{"formula": "monoclinic Bi2AuBa2", "sg": "C2/m", "xc": "r²SCAN+rVV10", "DOS at E_F with SOC [per eV per atom]": 0.08}
{"formula": "orthorhombic HgCl2", "sg": "Pnma", "xc": "r²SCAN+rVV10", "electron DOS effective mass [m0]": 0.58, "electron effective density of states (Nc) at room temperature [cm^-3]": 1.1e+19, "energy distance from the lowest conduction band to the next [eV]": 0.80, "hole effective mass [m0]": 1.8, "m_h* (DOS) [m0]": 1.8, "300 K effective density of valence-band states N_V [cm^-3]": 6.2e+19}